Task: estimate the DFT-r2SCAN result for Fe9Co3Pt4 [Pm-3m].
Answer: net magnetic moment 2.2 μB/atom

Q: What does DFT-r2SCAN give for Sr3Nb2As4 [P2]?
A: The net magnetic moment is 0.0 μB/atom.

Q: What does r2SCAN+rVV10 give for ZnGa2SiS6 [P6_3/mcm]?
A: The net magnetic moment is 0.0 μB/atom.

Q: What does DFT-r2SCAN give for ZnRh2O5 [P-1]?
A: The net magnetic moment is 0.0 μB/atom.

Task: estimate the r2SCAN+rVV10 result for ScAl4Bi4 [P21/c].
Answer: net magnetic moment 0.0 μB/atom

Q: What does DFT-r2SCAN give for TiNbSn2 [P6/mmm] (remark: the magnetic order is undecided)?
A: The net magnetic moment is 0.2 μB/atom.

Task: estimate the DFT-r2SCAN result for Cu2Zr2O5 [P-1].
Answer: net magnetic moment 0.0 μB/atom

Q: What does r2SCAN+rVV10 give for Ti3AuSb5 [P4/mbm] (remark: the magnetic order is undecided)?
A: The net magnetic moment is 0.0 μB/atom.